When an F atom (bonded to C, and to Hf of the surface) of intact adsorbed hexafluoroacetylacetone (enol) on HfO2(001) (monoclinic, hydroxylated, bridging OH at 7.6 nm⁻²) (coverage 0.95 per nm²) is calculated with r²SCAN ΔSCF on r²SCAN+rVV10 geometries (remark: not checked against measurements; at best metastable, as a reacted form is lower), the ΔEB(F 1s) vs. Hhfac(g) (F bound to C, 1.32 Å from its heavy neighbor) is -0.82 eV, the initial-state part of the F 1s shift (relative to F bonded to C in gaseous Hhfac, 1.32 Å from its heavy neighbour) is 0.62 eV and the final-state (screening) part of the F 1s shift (relative to F bonded to C in gaseous Hhfac, 1.32 Å from its heavy neighbour) is -1.44 eV. We ran PBEsol on the band of the O-H stretch of weakly hydrogen-bonded OH bonded to Si (the 3rd highest in wavenumber of 3 such; one mode per cell) at the reacting site after the step Hf-O-H* + ZrCl4 → Hf-O-ZrCl3* + HCl (earlier: HfCl4 binds at O-H and loses Cl as HCl, then H2O replaces the grafted group's Cl with OH, releasing HCl (three times)) on (101) surface of α-cristobalite SiO2 with 4.9 Q³ silanols/nm² (1.6 nm² cell) (remark: not checked against measurements; the product may have lower forms; rough, from few k-points) and found that its infrared band strength per cell, summed over the two in-plane axes is 290 km/mol.